We ran r²SCAN on CuScF5 (C2/c, no. 15) and found that its E_form is -3.18 eV atom⁻¹.
We ran r²SCAN+rVV10 on C15H16O4 (P21) and found that its electron band mass is 10.00 m₀.
We ran r²SCAN on LaMg4In2 (P4_2/mnm, no. 136) and found that its resistivity × MFP, worst axis is 20.6 ×10⁻¹⁶ Ω m².
We ran r²SCAN on CaPtGa3 (I4mm) and found that its electronic density of states at the Fermi level N(EF) is 0.37 per eV per atom.
We ran r²SCAN+rVV10 on K3Ag2CeCl9 (P-3m1) and found that its in-plane (ab) hole effective mass is 4.8 m₀ and its hole eff. mass (c direction) is 7.5 m₀.
When Cu4Zr7S16 (R3m, no. 160) is calculated with r²SCAN shifted to the HSE06 gap, the zero-frequency electronic refractive index is 3.09, the optical dielectric constant is 9.54, the refractive index at 589 nm is 3.60, the birefringence in the long-wavelength limit is 0.027, the Δn at 589 nm is 0.090 and the direct-transition absorption onset at α = 1 × 10⁴ cm⁻¹ is 1.18 eV.
When Y3Cu4Au2 (C2/m, no. 12) is calculated with r²SCAN, the reflectance at a wavelength of 450 nm is 39 %, the reflectance at a wavelength of 550 nm is 70 %, the reflectance at a wavelength of 633 nm is 75 % and the reflectance at a wavelength of 650 nm is 76 %.
We ran r²SCAN+rVV10 on C16H16N2S2 (P-1, no. 2) and found that its electron band mass is 9.10 m₀.
We ran r²SCAN on ordered Hf0.2Zr0.8Fe (P4/mmm, no. 123) and found that its calculated band gap Eg is 0.00 eV.
We ran r²SCAN on FeSi64 (P-43m, no. 215) and found that its volume is 19.9 Å3/atom.
When AgCd2ZnF8 (P-1, no. 2) is calculated with r²SCAN, the hole eff. mass (c direction) is 1.9 m₀ and the hole mass along an axis tilted 2° from [1−10] is 11 m₀.
We ran r²SCAN+rVV10 on C12H24Si3 (Fdd2, no. 43) and found that its stiffness coefficient c44 is 5.9 GPa, its stiffness coefficient c55 is 5.1 GPa and its stiffness coefficient c66 is 4.4 GPa.
We ran r²SCAN on La2RhCuZn4 (Amm2) and found that its unscreened Drude ħω_p is 3.84 eV, its lowest bare plasma energy over all polarisations is 2.97 eV, its energy of the lowest plasmon mode is 12.39 eV, its solar energy absorption of an opaque layer is 40 %, its light transmittance τv of a 10 nm layer is 21 % and its hyperbolic bandwidth is 0.00 eV.
When ordered TlI0.5Br1.5 (Ibam, no. 72) is calculated with r²SCAN+rVV10 shifted to the HSE06 gap, the zero-frequency electronic refractive index is 2.25, the optical dielectric constant is 5.07, the refractive index at 589 nm is 2.48, the birefringence in the long-wavelength limit is 0.739, the Δn at 589 nm is 1.083 and the direct-transition absorption onset at α = 1 × 10⁴ cm⁻¹ is 2.66 eV.
We ran r²SCAN on LaRuPF (P4/nmm, no. 129) and found that its Fermi-level DOS projected onto La 5d orbitals (per eV per La atom) is 0.92, its Fermi-level DOS projected onto La 4f orbitals (per eV per La atom) is 0.22, its Fermi-level DOS projected onto Ru 4d orbitals (per eV per Ru atom) is 0.52, its Fermi-level DOS projected onto P 3p orbitals (per eV per P atom) is 0.22 and its Fermi-level DOS projected onto F 2p orbitals (per eV per F atom) is 0.039.
We ran r²SCAN+rVV10 on LiTlPm2S4 (Cmcm) (remark: 4f levels left out) and found that its convex hull distance ΔE_hull is 17 meV atom⁻¹, its volumetric mass density is 5.28 g cm⁻³ and its formation energy per atom including spin-orbit coupling is -1.852 eV atom⁻¹.
We ran HSE06 on Ba6As2NBr3 (C2/m, no. 12) and found that its calculated band gap Eg is 1.78 eV.
We ran HSE06 on Ca2CrSbO6 (P21/m) and found that its calculated band gap Eg is 3.42 eV.
We ran r²SCAN on Gd3BiO7 (P-1, no. 2) and found that its Gd-site μ_spin magnitude (incl. SOC) is 6.82 μ_B.
When InSn2Sb (I-42d, no. 122) is calculated with r²SCAN+rVV10, the mean net atomic charge of In from Bader analysis is 0.17 e, the mean net atomic charge of Sn from Bader analysis is 0.09 e and the mean net atomic charge of Sb from Bader analysis is -0.35 e.
We ran r²SCAN on Y3Ag8 (C2/m) and found that its interband ε2 at 0.5 eV is 75, its interband ε2 at 0.75 eV is 52, its interband ε2 at 1 eV is 32, its interband ε2 at 1.25 eV is 21, its interband ε2 at 1.5 eV is 16 and its interband ε2 at 2 eV is 13.
Experimentally, Ag2Cu2O3 (I41/amd) has an optical gap of 2.2 eV (direct, RF sputtered film). We ran HSE06 on Ag2Cu2O3 (I4_1/amd, no. 141) and found that its calculated band gap Eg is 2.27 eV.
We ran r²SCAN on BaPtRhO6 (P312, no. 149) and found that its bulk/shear modulus ratio is 2.81, its compressional wave velocity is 4.74 km/s, its transverse sound velocity is 2.33 km/s, its average acoustic velocity is 2.61 km/s, its ΘD is 314 K and its κph,min is 0.85 W/m·K.
When Ba2CaP2 (P2_1/c, no. 14) is calculated with HSE06, the calculated smallest direct band-gap energy Eg,dir is 2.18 eV and the calculated electronic band gap Eg with SOC included is 2.18 eV.